compound & space group & case & functional & remark & result \\
\hline
an As dangling bond (backed by two Ga and one As) near the interface of Al2O3 on As-terminated GaAs(001) & - & 1.6 Å into the GaAs from interface 2, the lower As-terminated (001) face of GaAs against Al2O3, total charge 0, reaction: As• + NH3 → As-NH2 + H & r²SCAN & one path at one site in one model; the released atom ends up bonded, not free; an end point may not be fully relaxed; the bonds that change differ from those named; more than one step, with one saddle converged; the path dips below its start; the reactants have a lower arrangement; only H's modes are counted; not checked against measurements & zero-point correction to the forward barrier (with hydrogen) -0.198 eV; zero-point correction to the forward barrier (with deuterium) -0.140 eV; zero-point correction to the reverse barrier (with hydrogen) -0.073 eV; zero-point correction to the reverse barrier (with deuterium) -0.052 eV; zero-point correction to the reaction energy (with hydrogen) -0.125 eV; zero-point correction to the reaction energy (with deuterium) -0.088 eV \\
4H-SiC & P6$_3$mc, #186 & Sc$_{Si}$–Cl$_{C}$ pair, 4H polytype, charge -1, spin 1/2, on the hexagonal site of C and the quasi-cubic site of Si, about C1 symmetry, nucleus: Sc with 3 C at 2.06 to 2.14 Å and 1 Cl at 2.33 Å, part of the defect, 3.7 Å from the atom with the most spin & r2SCAN on HSE06 geometries & - & net spin on the atom (in its Voronoi cell) 0.008 electrons \\
Cu on Ga's site near the interface of amorphous Al2O3 on amorphous InGa3Zn2O8 & - & 0.4 Å into the amorphous InGa3Zn2O8 from interface 1, at a site bonded to 4 O, Fermi level at the VBM of amorphous InGa3Zn2O8, against fcc Cu and α-Ga & r²SCAN & one site in one model; includes a wider rearrangement of the stack; not checked against measurements & formation energy (charge +1) 5.16 eV \\
Rh & Fm$\bar{3}$m, #225 & silver atoms randomly occupying rhodium lattice sites, defect-to-lattice-site ratio 2.9:100 & PBEsol & - & shortest distance from Ag to the nearest Ag 2.68 Å; shortest distance from Ag to the nearest Rh 2.67 Å; shortest distance from Rh to the nearest Rh 2.59 Å \\
GaN & - & Au$_{i}$ center, charge +2, spin 1/2, about Cs symmetry, nucleus: Ga with 4 N at 1.90 to 2.01 Å and 1 Ga at 2.73 Å, 5.69 Å from the atom with the most spin & r2SCAN on HSE06 geometries & the isotropic part lacks core polarization; in a test radical the isotropic part was over 25% off the all-electron value & isotropic ⁶⁹Ga hyperfine coupling a -4.84 MHz; axial ⁶⁹Ga hyperfine coupling b (A∥ = a + 2b) -0.39 MHz \\
alpha-Al$_2$O$_3$ & - & Nb$_{Al}$ center, spin magnetic moments of 1 and 2 μB in charge states +1 and 0, respectively & r²SCAN & such values missed their lab check & relaxation energy (charge +1, from the geometry of charge 0) 1.13 eV; Huang Rhys factor (charge +1, from the geometry of charge 0) 14; effective phonon energy (charge +1, along the +1/0 configuration coordinate) 69 meV; relaxation energy (charge 0, from the geometry of charge +1) 1.17 eV; Huang Rhys factor (charge 0, from the geometry of charge +1) 15; effective phonon energy (charge 0, along the +1/0 configuration coordinate) 68 meV \\
MgO & - & Ti$_{Mg}$–B$_{Mg}$ pair, charge -1, spin 1, about Cs symmetry, nucleus: B with 1 O at 1.35 Å, 1 Ti at 2.17 Å and 2 Mg at 2.51 Å, part of the defect, 2.17 Å from the atom with the most spin & PBEsol on HSE06 geometries & - & isotropic ¹¹B hyperfine coupling a 111 MHz; axial ¹¹B hyperfine coupling b (A∥ = a + 2b) 11.5 MHz; net spin on the atom (in its Voronoi cell) 0.443 electrons \\
AlN(10$\bar{1}$0) terminated by one OH per top Al and one H per top N, after OH→Br substitution of 2.2 per nm² & - & simulation cell with a 0.93 nm² cross-section parallel to the surface & r2SCAN+rVV10 & from a provisional projection; the starting surface has a lower form & mean ICOHP of the intact back bonds to N before the modification (surface Al bonded to 1 Br of the added atoms) -5.43 eV; mean ICOHP of the intact back bonds to N after the modification (surface Al bonded to 1 Br of the added atoms) -5.44 eV \\
aqueous-phase Si–O bond cleavage by H2O in a Si(CH$_3$)$_2$(OH)-OH cluster model of low-k organosilicate glass & - & associative route in pure H₂O, 3 explicit waters in addition to the reactants & ωB97M-V/SMD//B3LYP-D4 & this method missed its lab check & Gibbs energy of the product complex relative to the separated reactants (25 °C) 12.7 kJ/mol \\
the reaction BH3* → BH2* + H* on Mo(321) precovered with 3.6 N(CH3)2 per nm² & - & 1.11 nm² cell & rev-vdW-DF2 & - & B-H distance in the transition state (breaking bond) 1.67 Å; magnitude of the transition state's imaginary frequency (rigid slab) 495 cm-1; net Bader charge on the adsorbate in the transition state -0.97 e \\
A-type La$_2$O$_3$ & - & V$_{O}$–Zr$_{La}$ pair, charge -2, spin 3/2, on the O site with 4 La at a mean 2.39 Å, about C3v symmetry, nucleus: La with 7 O at 2.39 to 2.79 Å, 3.87 Å from the atom with the most spin, mean of 3 alike & HSE06 & hardly checked against measurements for such a metal; the orbital term is left out, and may be large; the isotropic part lacks core polarization & isotropic ¹³⁹La hyperfine coupling a 1.32 MHz; axial ¹³⁹La hyperfine coupling b (A∥ = a + 2b) 0.65 MHz \\
gaseous NbI5 & - & name: niobium pentaiodide & binary-encounter-Bethe (BEB) theory on G0W0 levels//ωB97X-D3(BJ) & not checked against measurements & peak total electron-impact ionization cross section 33.9 Å²; electron energy at the peak of the ionization cross section 52 eV \\